Computed values

At the hybrid DFT (HSE06) level, a bromine-for-phosphorus substitution (Br_{P}) (4-fold site) in orthorhombic MoP₂ (space group Cmc2₁) (on 1 of 24 sublattice sites) shows a ΔE_sub of 2.7 eV.
According to hybrid DFT (HSE06), a rhodium-for-gallium substitution (Rh_{Ga}) (6-fold site) in monoclinic Ga₂O₃ (on 1 of 12 sublattice sites) has a ΔE_sub of 2.5 eV.
According to r2SCAN+SOC, a zinc-for-titanium substitution (Zn_{Ti}) in L12 TiPt₃ (on 1 of 8 sublattice sites) (remark: doubtful) has a ΔE_sub of 1.2 eV.
At the hybrid DFT (HSE06) level, In substituting for Ga (4-fold site) in BaAu2Ga2 (space group P4/nmm) (1 in 16) shows a ΔE_sub of 0.0 eV.
According to DFT (LDA), a sulfur-for-oxygen substitution (S_{O}) (site 1 of 2) in rhombohedral Mn₂InTaO₆ (space group R3) (on 1 of 24 sublattice sites) (remark: doubtful: it includes the strain energy of another functional's geometry) has a ΔE_sub of 3.5 eV.
According to hybrid DFT (HSE06), Na substituting for In in corundum-type In2O3 (space group R-3c) (1 in 16) (remark: doubtful: it includes the strain energy of another functional's geometry) has a ΔE_sub of 5.2 eV.
According to PET-MAD-S 1.6 (machine-learned potential), a cadmium-for-silver substitution (Cd_{Ag}) in B11 TiAg (on 1 of 16 sublattice sites) has a ΔE_sub of -0.1 eV.
According to r2SCAN+SOC, a tin-for-tantalum substitution (Sn_{Ta}) in triclinic Ti₂Ta₂C₃ (space group P1̄) (on 1 of 8 sublattice sites) (remark: doubtful: it includes the strain energy of another functional's geometry) has a ΔE_sub of 5.3 eV.
At the hybrid DFT (HSE06) level, an iron-for-gallium substitution (Fe_{Ga}) (next to 4 N) in rhombohedral ordered Ga₂.₅Al₀.₅N₂P (space group R3) (on 1 of 10 sublattice sites) shows a ΔE_sub of 0.8 eV.
At the HSE06+D3(BJ) level, Se substituting for Cl (site 2 of 2) in InClBr2 (space group P1) (1 in 8) (remark: doubtful: it includes the strain energy of another functional's geometry) shows a ΔE_sub of 2.3 eV.
At the rev-vdW-DF2 level, Pb substituting for Zr in Zr3O (space group R-3c) (1 in 24) (remark: doubtful: it includes the strain energy of another functional's geometry) shows a ΔE_sub of 1.5 eV.
According to r2SCAN+rVV10, a chromium-for-aluminum substitution (Cr_{Al}) in alpha-AgAlO₂ (on 1 of 16 sublattice sites) has a ΔE_sub of 2.1 eV.